Computed values

DFT (r2SCAN) run on orthorhombic Os₂GeSi₂ (Pbcn), (111) facet (remark: perhaps lowered by a distortion) finished: surface energy = 2.13 J/m2
DFT (r2SCAN) run on rhombohedral Ni₁₃Pd₃B (R-3m), (0001) facet finished: surface energy = 1.96 J/m2
r²SCAN+rVV10 run on π-SnSe (P213), (210) surface finished: surface energy = 0.42 J/m2
r²SCAN+U+rVV10 run on monoclinic NaCaPbBiMn₆O₁₆ (Pm), (100) facet finished: surface energy = 0.47 J/m2
DFT (r2SCAN) run on monoclinic Cs₂Sc₄O₇ (P2₁/c), (010) facet finished: surface energy = 0.16 J/m2
r²SCAN+rVV10 run on Gd2YO3ClF2 (P-3m1), (0001) surface finished: surface energy = 0.16 J/m2
DFT (r2SCAN) run on monoclinic KMg₂V₄Si₈O₂₄ (P2), (001) facet finished: surface energy = 0.09 J/m2
DFT (r2SCAN) run on monoclinic Ba₂NiPd₂PtTl₂In₂ (Pm), (101) facet, no spin finished: surface energy = 0.73 J/m2
DFT (r2SCAN) run on monoclinic BiNb₂SbO₈ (P2₁), (11-1) facet finished: surface energy = 0.73 J/m2
DFT (r2SCAN) run on Zr5Pt2In4 (Pnnm), (010) surface finished: surface energy = 1.53 J/m2
DFT (r2SCAN) run on triclinic ordered Ba₀.₅Ca₀.₅H₂ (P-1), (100) facet finished: surface energy = 0.35 J/m2
DFT (r2SCAN) run on CsNbTe2 (P63/mmc), (10-10) surface finished: surface energy = 0.22 J/m2
DFT (r2SCAN) run on MgTi4(PO4)6 (R-3), (10-14) surface finished: surface energy = 0.89 J/m2
r²SCAN+rVV10 run on monoclinic PdRuTe₄ (P2₁/c), (001) facet finished: surface energy = 0.66 J/m2
DFT (r2SCAN) run on orthorhombic K₃BiPa₂O₉ (Cmmm), (001) facet finished: surface energy = 0.96 J/m2
DFT (r2SCAN) run on orthorhombic Sc₂HfN₃ (Immm), (150) facet finished: surface energy = 1.86 J/m2